According to rev-vdW-DF2, the reaction Ir(C2H4)2(acac)* → Ir(C2H4)2* + acac* on Ir(111) precovered with 5.6 CO per nm² (1.61 nm² cell, acac: acetylacetonate) (remark: DFT didn't follow the whole path) has a transition-state Ir–O bond length for the bond being broken of 2.21 angstrom, an imaginary frequency of the transition state (magnitude, rigid slab) of 117 1/cm, a total net Bader charge of the adsorbed species in the TS geometry of 0.04 e and a ZPE correction to the forward barrier of -0.04 eV.